Simulation summary

B$_{13}$C$_{2}$Li (#74), H at an interstitial site, growth conditions most conducive to defect formation
functional: r2SCAN with HSE06 band edges
midgap formation energy: 0.85 eV

Si$_{2}$N$_{2}$O (disilicon dinitride oxide) (#36), O vacancy defect
functional: HSE06
magnetic moment (q = +2): 0 Bohr magnetons
magnetic moment (q = 0): 0 Bohr magnetons
magnetic moment (q = -1): 1 Bohr magnetons
magnetic moment (q = -2): 0 Bohr magnetons

hexagonal gallium nitride, pair made of Ge incorporated on the Ga sublattice and a Ga vacancy defect
functional: HSE06
binding energy (positive = bound) for Ge$_\text{Ga}$[+] + Vac$_\text{Ga}$[0] -> (Ge$_\text{Ga}$–Vac$_\text{Ga}$)[+]: 0.37 eV
binding energy (positive = bound) for Ge$_\text{Ga}$[+] + Vac$_\text{Ga}$[-] -> (Ge$_\text{Ga}$–Vac$_\text{Ga}$)[0]: 0.82 eV
binding energy (positive = bound) for Ge$_\text{Ga}$[+] + Vac$_\text{Ga}$[2-] -> (Ge$_\text{Ga}$–Vac$_\text{Ga}$)[-]: 1.18 eV
binding energy (positive = bound) for Ge$_\text{Ga}$[+] + Vac$_\text{Ga}$[3-] -> (Ge$_\text{Ga}$–Vac$_\text{Ga}$)[2-]: 1.50 eV

C4H5LiO2 (C2/c), (100) surface, ending in H over HC, from the bulk band edges
functional: r2SCAN+rVV10
electron affinity: 1.6 eV